formula	symmetry	system	theory	result
ScMnxAg1−xGe (x = 0.222)	P-62m, no. 189	randomly substituted solid solution	r²SCAN	average sphere-integrated spin moment magnitude per Mn atom 3.68 μ_B
Sr2V0.5Mn0.5O4	I4/mmm, no. 139	randomly substituted solid solution	r²SCAN+U	average sphere-integrated spin moment magnitude per Mn atom 2.79 μ_B; average sphere-integrated spin moment magnitude per V atom 0.49 μ_B
GdxSc1−xAlO3 (x = 0.375)	Pnma, no. 62	randomly substituted solid solution	r²SCAN	average sphere-integrated spin moment magnitude per Gd atom 6.83 μ_B
GdxBi1−xVO4 (x = 0.375)	I41/amd, no. 141	randomly substituted solid solution	r²SCAN	average sphere-integrated spin moment magnitude per Gd atom 6.88 μ_B
La2Cu0.5Pd0.5O4	I4/mmm, no. 139	randomly substituted solid solution	r²SCAN	average sphere-integrated spin moment magnitude per Cu atom 0.49 μ_B
CoxZn1−xTiO3 (x = 0.25)	R-3, no. 148	randomly substituted solid solution	r²SCAN+U	average sphere-integrated spin moment magnitude per Co atom 2.59 μ_B
Cu2Hg0.75Fe0.25GeS4	I-42m, no. 121	randomly substituted solid solution	r²SCAN	average sphere-integrated spin moment magnitude per Fe atom 3.24 μ_B
Gd0.75Y1.25Ti2O7	Fd-3m	random alloy	r²SCAN	average sphere-integrated spin moment magnitude per Gd atom 6.83 μ_B